Calculated properties

r2SCAN+rVV10 predicts that Ag16Sn7WTe8S16 (Fmm2) has a density of 5.58 g/cm³, an energy above competing phases of 113 meV/atom and a cohesive energy of 3.39 eV/atom.

r²SCAN gives Cd<sub>7</sub>Ga (P-6m2) a density of 8.11 g/cm³, an energy above competing phases of 48 meV/atom, a cohesive energy of 1.24 eV/atom and a states at Fermi level of 0.24 per eV per atom.

r²SCAN gives Sr-hardystonite (Sr<sub>2</sub>ZnSi<sub>2</sub>O<sub>7</sub>) a density of 4.10 g/cm³, an energy above competing phases of -22 meV/atom and a cohesive energy of 5.88 eV/atom.

r2SCAN+rVV10 gives Ta2VSe6 (C2/m) (no spin) a density of 7.44 g/cm³, a cohesive energy of 5.08 eV/atom and a states at Fermi level of 0.53 per eV per atom.